Al(Me-amd)Cl adsorbed on Al/Ru-terminated RuAl(110), Me-amd: N,N'-dimethylacetamidinate by rev-vdW-DF2 => closest Al(ads)–Ru(surf) contact 2.48 Å, shortest Al(adsorbate)–Al(surface) bond length 3.03 Å, closest N(ads)–Ru(surf) contact 2.29 Å, longest Al-N bond length in the adsorbate 2.01 Å, longest C-N bond length in the adsorbate 1.47 Å, intramolecular Al–C bond length of the adsorbed species 2.42 Å